compound; space group; system; theory; remark; result
FeNiP; P-62m, #189; P 2p, reference: CoP, in space group 62; r²SCAN; -; "E_B referred to the Fermi level 129.52 eV; chemical shift of the core level 0.02 eV; initial-state shift -0.14 eV; core-level shift due to final-state effects 0.16 eV"
barium vanadium sulfide (BaVS3); Cc, #9; at T = 600 K; r²SCAN; -; "lattice thermal conductivity along the a axis 0.48 W m-1 K-1; b-axis lattice thermal conductivity 0.50 W m-1 K-1; lattice thermal conductivity along [001] 1.0 W m-1 K-1"
Mn3Ni2; P4/mmm, #123; at T = 300 K; r²SCAN; -; "100 × F_cubic/F_harmonic at classical thermal displacements 15; percentage of the inverse lifetime of heat-carrying phonons due to four-phonon collisions 8; percentage contribution of tunneling to thermal conductivity 3"
SrPt4Ge12; Im-3, #204; -; r²SCAN; -; intrinsic resistivity at 300 K 91.0 μΩ-cm
Ca2TaWN5; Cmc21; -; r²SCAN; -; "C11 273 GPa; C12 16.9 GPa; C13 30.6 GPa; C22 57.1 GPa; C23 57.2 GPa; C33 128 GPa"
CaBiO3; R3; -; r²SCAN; without LO-TO splitting; highest-frequency Γ mode without LO–TO splitting 547 1/cm
BaHfSi3O9; P-6c2, #188; valence-band holes; r2SCAN + spin-orbit coupling; -; "thermoelectric power at 900 K and a carrier density of 1e+18 cm⁻³ 798 uV/K; thermoelectric power at 900 K and a carrier density of 1e+19 cm⁻³ 600 uV/K; thermoelectric power at 900 K and a carrier density of 1e+20 cm⁻³ 401 uV/K; thermoelectric power at 900 K and a carrier density of 1e+21 cm⁻³ 203 uV/K"
ZnCoCr4O8; F-43m, #216; -; r2SCAN+U; without LO-TO splitting; highest-frequency Γ mode without LO–TO splitting 687 1/cm
Te2Se; R3m, #160; -; r2SCAN+rVV10; -; "mean vibrational wavenumber of the Te sublattice 95 1/cm; mean vibrational wavenumber of the Se sublattice 102 1/cm"
BaCa2Y6O12; P-6, #174; at T = 300 K; r²SCAN; -; "frequency below which phonons contribute 50% of κ_L 72 1/cm; frequency below which phonons contribute 90% of κ_L 206 1/cm"
CaCr2O4; Pmmn; at 300 K; r2SCAN+U; -; "100 × F_cubic/F_harmonic at classical thermal displacements 14; percentage of the inverse lifetime of heat-carrying phonons due to four-phonon collisions 4; percentage contribution of tunneling to thermal conductivity 2"
KYO2; R-3m; at 600 K; r²SCAN; -; "median v_g (heat carriers, lowest-κ direction) 2.3 km/s; median lifetime of phonons carrying heat along the worst-conducting direction 4.5 ps"
rubidium tetrafluoroborate (RbBF4); Pnma, #62; -; r²SCAN; -; "mean vibrational wavenumber of the Rb sublattice 79 1/cm; mean vibrational wavenumber of the B sublattice 908 1/cm; mean vibrational wavenumber of the F sublattice 338 1/cm"
lithium vanadyl phosphate (LiVO(PO4)); Pnma, #62; -; r2SCAN+U; -; "rms vibrational amplitude of Li in the a direction at 298 K 0.144 Å; rms displacement of Li along the b axis at 298 K 0.125 Å; rms vibrational amplitude of lithium in the c direction at 298 K 0.113 Å; rms vibrational amplitude of V in the a direction at 298 K 0.066 Å; rms displacement of V along the b axis at 298 K 0.059 Å; rms vibrational amplitude of vanadium in the c direction at 298 K 0.061 Å"
BaZnMnTe3; Cmcm; at 300 K; r2SCAN+rVV10; -; "frequency below which phonons contribute 50% of κ_L 39 1/cm; frequency below which phonons contribute 90% of κ_L 88 1/cm"
mercurous tungstate (Hg2WO4); C2/c, #15; -; HSE06; -; "ion-clamped dielectric constant 5.19; refr. index 2.28; n_max − n_min 0.439; below-bandgap Fresnel reflectance 0.152; electronic polarisability 16.0 Å³ per formula unit"